When HgSnAs2 (space group Cm) is calculated with PET-MAD-S 1.6 (machine-learned potential), the VRH shear modulus G is 18.16 GPa, the E_VRH is 49.07 GPa, the Poisson's ratio from the Hill-averaged bulk and shear moduli is 0.351, the polycrystalline longitudinal sound velocity is 3.421 km s⁻¹, the polycrystalline transverse sound velocity is 1.637 km s⁻¹ and the Debye temperature (elastic) is 178.9 K.

We ran PBEsol on Fe₇Pt (space group No. 139) and found that its VRH shear modulus G is 88.78 GPa, its E_VRH is 231.3 GPa, its C11 is 324.8 GPa, its C12 is 92.86 GPa, its C13 is 160.6 GPa and its C33 is 280.6 GPa.